Computed values

Crystal  Symmetry  System  Theory  Remark  Result
tetragonal Pd2 Zn1 Zr3  P4mm  V_Pd (q = 0) defect (13-fold site), 24-atom cell, chemical potentials of the pure elements  HSE  doubtful: it includes the strain energy of another functional's geometry  formation enthalpy 2.26 eV
tetragonal Cu3 Pt2  P42/m  -  MEAM (force field)  -  lowest zone-center optical phonon frequency (negative if imaginary) 89.21 cm⁻¹
orthorhombic Fe1 Ge1 Sc2 Si1  Imm2  -  HISS  -  computed energy gap 0.00 eV
Na2LaYTe4  P2/m  -  HSE  -  computed energy gap 1.89 eV
cubic Au3 Bi4 La3  I-43d  Ge_Bi defect, 1 of 16 replaced  r²SCAN  -  computed widest band gap in the vicinity of the Fermi level 0.519 eV; computed energy gap between occupied and unoccupied states 0.000 eV
Ca1 P2 Zr1  -  (11-20)-oriented film, ≈9-Å-thick layer with the outermost Ca substituted by Cd, indices in the ordered crystal's lattice basis  HSE12s+SOC  -  electron affinity (EA) 4.67 eV
tetragonal Ag1 Au3 Mg2 Y2  I4mm  -  r2SCAN+SOC  -  ΔE_f -0.66 eV/atom
W2VMoS2Te5Se  P1  -  HSE06+D3(BJ)  doubtful: it includes the strain energy of another functional's geometry  mixing energy relative to W2Mo2S2Te5Se and W2V2S2Te5Se in the Cm structure 7.348 meV/atom
monoclinic Al1 Cu1 Ti2  P21/m  (001) face, 22.5 Å thick  WC  -  density of states within about 0.2 eV of the Fermi energy 1.082 states/eV per atom
rhombohedral Bi1 La2 S1  R-3m  Ba_La defect, 1 of 14 replaced  BLYP  -  density of states within about 0.4 eV of the Fermi energy 0.475 states/eV per atom
triclinic Al1 Ga6 In1 P8  P1  V_P (q = 0) defect (site 6 of 8), 32-atom simulation cell  GGA-PBEsol  -  computed energy gap between occupied and unoccupied states 0.000 eV
C1 Ge9  -  (010)-oriented film, roughly 8 angstroms thick  MS-PBEl  -  electron affinity (EA) 4.44 eV
hexagonal Ag1 In1  P6/mmm  (10-10) face, 18.1 Å thick  GGA-PBEsol  -  surface formation energy 0.61 J/m²
orthorhombic C4 Ta2 Ti1 W1  Cmmm  Ta_W (q = 0) defect, 32-atom simulation cell  GGA-PBEsol  -  density of states within about 0.4 eV of the Fermi energy 0.323 states/eV per atom
tetragonal Ge1 Hf1 Te1  P4/nmm  (100) face, 3.8 Å thick  r²SCAN  doubtful: it includes the strain energy of another functional's geometry  surface formation energy 0.73 J/m²
cubic Nb3 Ti1  Fm-3m  (110) face, 18.4 Å thick  OFR2  doubtful: it includes the strain energy of another functional's geometry  surface formation energy 2.10 J/m²